monoclinic Ba3Ga2Pd3SiZn3 in Cm was studied in HSE, where its volume equals 25 Å³ per atom.

Within MACE-MPA-0 (machine-learned potential), MgB2GeN4 in I-42m (+1.2% uniaxial strain along [100]) is found to have an energy relative to the unstrained cell of 0.823 meV/atom and a uniaxial stress, positive in tension of 2.572 GPa.

Within GGA-PBEsol, cubic AuPSr2 in Fm-3m (remark: without LO-TO splitting) is found to have a top optical phonon of 156 cm⁻¹.

Within HSEsol, Sc2InGa2N5 in I4mm is found to have a calculated smallest direct gap of 2.012 eV and a hole mass (harmonic mean over directions) of 0.590 m_e.

tetragonal AuCl2Cs3 in I4/mmm was studied in HSE, where its calculated band gap equals 3.2 eV.

monoclinic Ag3Au2 in C2/m was studied in r²SCAN, where its energy of formation equals -0.1 eV per atom.

Ti3Te5Se in P31m was studied in r2SCAN+D3(BJ), where its density of states within about 0.4 eV of the Fermi level equals 0.439 states/eV per atom, its highest zone-centre vibration of the computed cell equals 278.9 cm⁻¹ and its energy of mixing from TiTe2 and TiSe2 in the P-3m1 structure equals 5.464 meV/atom.

Within r²SCAN, YAlO3 in Pnma (-2.4% biaxial strain in the (001) plane) is found to have a longest distance from Y to its first shell of neighbours of 2.557 Å and a strain normal to the (001) plane of 1.711 %.

tetragonal CoNi3Zr8 in P422 was studied in HSE, where its density of states within about 0.4 eV of the Fermi level equals 0.769 states/eV per atom, its highest zone-centre vibration of the computed cell equals 203.0 cm⁻¹ and its energy of mixing from Zr2Co and Zr2Ni in the I4/mcm structure equals 5.230 meV/atom.

GaAl2B2As5 in R3m was studied in GGA-PBEsol (remark: without LO-TO splitting), where its top optical phonon equals 631 cm⁻¹.

Within AM05, tetragonal Al3GeMn4 in P4/mmm is found to have a net moment of 0.8 μB per atom.

rhombohedral Al2SeY2 in R-3m was studied in GGA-PBEsol, where its elastic constant C44 equals 56.93 GPa, its Drude plasma energy (mean over directions) equals 2.684 eV, its Drude plasma energy (in the basal plane) equals 2.648 eV, its Drude plasma energy (along c) equals 2.757 eV, its resistivity times mean free path, ρλ (mean over directions) equals 38.33 10⁻¹⁶ Ω m² and its resistivity times mean free path, ρλ (in the basal plane) equals 38.15 10⁻¹⁶ Ω m².

rhombohedral zinc silicon nitride in R-3m (+2.4% [0001] uniaxial strain) was studied in GGA-PBEsol (remark: without LO-TO splitting), where its top optical phonon equals 706 cm⁻¹.

Within r²SCAN, rhombohedral GaMg3O6Sc in R3m is found to have a hole mass (harmonic mean over directions) of 1.315 m_e.

rhombohedral Al2CaP2 in R-3m was studied in DFT-LDA, where its energy of formation equals -0.8 eV per atom.

trigonal C5HfNb2Si2 in P3m1 was studied in r²SCAN, where its density equals 6.156 g/cm³, its mean distance to the nearest neighbour equals 1.995 Å, its lattice constant a equals 3.285 Å, its lattice constant c equals 13.87 Å and its mean distance from the Hf site to its 4 nearest neighbours equals 2.121 Å.